Simulation summary

With MVS, we obtain for a (010) thin film of AgPt5Ca6 (~7 Å slab cut parallel to {110} of the cubic parent structure, with Mg occupying the outermost Ca sites) (remark: doubtful) a N(E) within ~0.2 eV of EF of 0.349 states/eV per atom.
With r²SCAN+rVV10, we obtain for a 2D sheet of monoclinic Ni2TaTe3 [P2_1/m, monoclinic] (2L) a N(E) within ~0.2 eV of EF of 0.423 states/eV per atom.
Calculations on the (110) surface of OsAl [Pm-3m] (12.7 Å film) with DFT (LDA) yield a N(E) within ~0.2 eV of EF of 0.859 states/eV per atom.
With DFT-PBEsol, we obtain for a (100) thin film of NiIrSrSb2 (thickness ≈ 11 Å, indices referred to the ordered cell, Co substituted for the outermost Ir) a N(E) within ~0.2 eV of EF of 0.740 states/eV per atom, a degree of spin polarisation around EF of -13.53 % and a maximum local spin moment of 0.610 μB.
With DFT-HSE06, we obtain for the (010) surface plane of orthorhombic In2AuPt2La3Mg [Amm2, orthorhombic] (t_film = 13.2 Å) a N(E) within ~0.2 eV of EF of 0.588 states/eV per atom.
With vdW-DF3-opt1, we obtain for the (010) surface plane of orthorhombic SnIn5Au3 [Imm2, orthorhombic] (t_film = 13.9 Å) a N(E) within ~0.2 eV of EF of 0.389 states/eV per atom.
Calculations on the (100) surface plane of tetragonal CuDyOSe [P4/nmm, tetragonal] (t_film = 3.8 Å) with DFT-r2SCAN (remark: not the ground state) yield a N(E) within ~0.2 eV of EF of 0.614 states/eV per atom, a degree of spin polarisation around EF of -82.02 % and a maximum local spin moment of 4.788 μB.
Calculations on the (110) surface plane of tetragonal Pt5Ru [P4/mmm, tetragonal] (t_film = 7.7 Å) with DFT-PBEsol yield a N(E) within ~0.2 eV of EF of 1.393 states/eV per atom.
Calculations on the (001) surface plane of cubic NiBaSb [P2_13, cubic] (t_film = 13.6 Å) with DFT-PBEsol yield a N(E) within ~0.2 eV of EF of 0.608 states/eV per atom.
Calculations on the (11-20) surface of SrAu2Ga2Sn [P-3m1] (4.5 Å film) with DFT-HSE06 yield a N(E) within ~0.2 eV of EF of 0.418 states/eV per atom.
With SG4, we obtain for the (101) surface plane of tetragonal PdCoZr4 [P4/mcc, tetragonal] (t_film = 8.2 Å) a N(E) within ~0.2 eV of EF of 1.169 states/eV per atom.
Calculations on the (100) surface plane of monoclinic Ir2Sr2Si [C2/c, monoclinic] (t_film = 9.6 Å) with v2-sregTM yield a N(E) within ~0.2 eV of EF of 0.725 states/eV per atom.
Calculations on the (110) surface plane of tetragonal AuNiPd2 [P4/mmm, tetragonal] (t_film = 3.9 Å) with DFT-PBEsol yield a N(E) within ~0.2 eV of EF of 1.335 states/eV per atom, a degree of spin polarisation around EF of -65.27 % and a maximum local spin moment of 1.002 μB.
With DFT-r2SCAN, we obtain for the (001) surface plane of orthorhombic AlY3Se2 [Immm, orthorhombic] (t_film = 6.3 Å) (remark: doubtful: the average over energy may be far from the value at the Fermi level itself, and can even change the other way) a N(E) within ~0.2 eV of EF of 0.364 states/eV per atom.
Calculations on the (11-20) surface of La2SbSe [R-3m] (8.9 Å film) with DFT-r2SCAN yield a N(E) within ~0.2 eV of EF of 0.521 states/eV per atom.
Calculations on Zr2PtPdGa2 [P-6m2] with DFT-HSE06 yield a N(E) within ~0.2 eV of EF of 0.482 states/eV per atom.
With DFT-r2SCAN, we obtain for the (110) surface plane of tetragonal Ag2Pt3 [I4/mmm, tetragonal] (t_film = 5.9 Å) a N(E) within ~0.2 eV of EF of 1.019 states/eV per atom.
Calculations on the (010) surface plane of monoclinic SnPd3Ag2 [C2/m, monoclinic] (t_film = 4.2 Å) with DFT-r2SCAN yield a N(E) within ~0.2 eV of EF of 0.502 states/eV per atom.
With DFT-PBEsol, we obtain for the (110) surface of Rb2AcOsO6 [Fm-3m] (6.1 Å film) a N(E) within ~0.2 eV of EF of 0.457 states/eV per atom.
Calculations on monoclinic Ni4PdFe [C2/m, monoclinic] with DFT (LDA) yield a N(E) within ~0.2 eV of EF of 0.949 states/eV per atom, a degree of spin polarisation around EF of -66.10 % and a maximum local spin moment of 2.837 μB.
With r²SCAN+rVV10, we obtain for trigonal In6Ni3Pd [P3m1, trigonal] a N(E) within ~0.2 eV of EF of 0.316 states/eV per atom.
With DFT-PBEsol, we obtain for the (110) surface plane of monoclinic Pd8Si2S [C2/m, monoclinic] (t_film = 7.6 Å) (remark: doubtful: the cells may differ in a second way, such as a distortion that only some of them made, so their differences needn't come from the stated change) a N(E) within ~0.2 eV of EF of 0.481 states/eV per atom.
With r²SCAN+rVV10, we obtain for the (100) surface plane of tetragonal CrCuSrAs2 [I-4m2, tetragonal] (t_film = 6.0 Å) a N(E) within ~0.2 eV of EF of 0.378 states/eV per atom, a degree of spin polarisation around EF of 89.75 % and a maximum local spin moment of 3.322 μB.
With optPBE-vdW, we obtain for the (100) surface plane of tetragonal CoRhScSi2 [I-4m2, tetragonal] (t_film = 5.8 Å) a N(E) within ~0.2 eV of EF of 0.649 states/eV per atom.